monoclinic HfO2 (P2_1/c, no. 14), F_O-V_O, O sites with 4 Hf ligands, mean bond length 2.20 Å, and 3 Hf ligands, mean bond length 2.08 Å, net spin moment 0 μB when the charge is -1 and 1 μB when it is -2
functional: DD-r²SCAN
remark: a lower electronic state was found; the host also self-traps holes; such values missed their lab check
0 K emission peak width (FWHM) for capture of a VBM hole by the -2 charge state: 0.47 eV